{"formula": "ZrTiSi₂", "sg": "No. 47", "xc": "GGA-PBE", "mean atomic volume [Å^3/atom]": 16}
{"formula": "NbSiC₂", "sg": "No. 186", "case": "under 16 GPa pressure", "xc": "rVV10", "computed energy band gap [eV]": 0.0}
{"formula": "Sc₃In₂N₅", "sg": "No. 139", "case": "(001) in-plane biaxial strain of +1.5%", "xc": "HSE", "computed min. direct gap [eV]": 1.468}
{"formula": "K₆TaNbO₁₆", "sg": "No. 5", "xc": "GGA-PBE", "shortest center-to-vertex distance in the Ta coordination polyhedron [Å]": 2.024, "distance from Ta to its farthest first-shell neighbor [Å]": 2.075}
{"formula": "Ba₂BiNbO₆", "sg": "No. 123", "xc": "GGA-PBE", "mean atomic volume [Å^3/atom]": 16}
{"formula": "Cs2Au2Br5I", "sg": "Fmm2", "xc": "GGA-PBE", "me* [m₀]": 0.21}
{"formula": "CuAu-ordered Ga2AsSb", "sg": "P-4m2", "case": "+2.4% biaxial strain in the (001) plane, other dimensions held", "xc": "DFT-LDA", "lowest zone-centre optic mode frequency (negative when imaginary) [1/cm]": 64.28}
{"formula": "PbBi₂HfO₆", "sg": "No. 146", "xc": "PW91", "remark": "doubtful", "me* [m₀]": 0.83}
{"formula": "Pb3HfZrTiO9", "sg": "P3m1", "xc": "GGA-PBEsol", "hole effective mass (harmonic mean over directions) [m₀]": 0.679}
{"formula": "Nb₂S₃Te", "sg": "No. 44", "xc": "r²SCAN+rVV10", "remark": "doubtful: it includes the strain energy of another functional's geometry", "E_f [eV atom⁻¹]": -1.0}
{"formula": "LuTiSeO₆", "sg": "No. 149", "case": "under 12 GPa pressure", "xc": "GGA-PBE", "cell length a [Å]": 5.003, "lattice parameter c [Å]": 4.548, "D_calc [g/cm3]": 6.701, "mean nearest-neighbour distance [Å]": 1.928, "shortest center-to-vertex distance in the Ti coordination polyhedron [Å]": 1.943, "distance from Ti to its farthest first-shell neighbor [Å]": 1.943}
{"formula": "AlB₂N₃", "sg": "No. 8", "xc": "HSE06@PBE", "computed energy band gap [eV]": 4.1}
{"formula": "FePTe₃", "case": "2D sheet, uniaxially strained in-plane by +4%, normal to a shortest lattice vector, remaining dimensions unchanged", "xc": "DFT-LDA", "E_vac − E_CBM [eV]": 5.0}
{"formula": "Sn₂CGe", "sg": "No. 187", "xc": "rev-vdW-DF2", "mean atomic volume [Å^3/atom]": 21}
{"formula": "LuH₃O₃", "sg": "No. 173", "case": "(112̄0) in-plane biaxial strain of +3%", "xc": "GGA-PBEsol", "mean atomic volume [Å^3/atom]": 8}
{"formula": "ZrHf₃O₈", "sg": "No. 21", "xc": "GGA-PBE", "lowest zone-centre optic mode frequency (negative when imaginary) [1/cm]": 111.2, "direction-averaged optical dielectric constant": 4.168, "directionally averaged long-wavelength refractive index": 2.042}